When NbInZn2N4 [Pmn21] is calculated with r2SCAN+rVV10, the volume per atom is 13 Å3/atom. When Sc5PtBi5PbSr12O36(110) surface [P1] is calculated with DFT-r2SCAN (remark: may be polar), the γ_surf is 1.2 J m⁻². We ran DFT-r2SCAN on AlPd4Ni(010) surface [Cmmm] and found that its electron work function is 4.8 eV. When Mn5As4(100) surface [P-43m] is calculated with DFT-r2SCAN, the γ_surf is 0.6 J m⁻². We ran DFT-r2SCAN on AlAu6Ta2(001) surface [C2/m] and found that its γ_surf is 1.1 J m⁻². We ran DFT-PBEsol on Li3YPt2In2 [R3m] and found that its shear modulus μ is 26 GPa and its elastic modulus (E) is 70 GPa. We ran DFT-r2SCAN on GaZr3N(130) surface [Cmcm] (remark: on (130), with the saddle 0.58 eV below the gas) and found that its r2SCAN H2O(g) dissociative chemisorption barrier is 0.00 eV. When GaMgBaLiSiN4 [I-4] is calculated with r2SCAN+U ΔSCF, scaled to measurement, the estimated energy of the first Ce³⁺ 4f–5d absorption band is 1.86 eV. When Be49C17N10 [R3m] is calculated with DFT-r2SCAN, the volume per atom is 7 Å3/atom. When Cu57S8 [P4mm] is calculated with r2SCAN+rVV10, the heat of formation is 0.0 eV atom⁻¹. When Al6Co8Sr2LiSi2 [P4/mmm] is calculated with DFT-r2SCAN, the area-averaged γ of the equilibrium crystal shape (ECS) is 0.79 J m⁻², the percentage area of the main crystallographic form in the equilibrium habit is 67 %, the flatness of the Wulff construction is 4.4, the particle elongation (Gibbs–Wulff construction) is 1 and the formation energy of a 5-nanometer particle is -0.302 eV atom⁻¹. We ran DFT-r2SCAN on ordered Hf0.5Zr0.5O2 [Pmma] and found that its compression modulus is 190 GPa.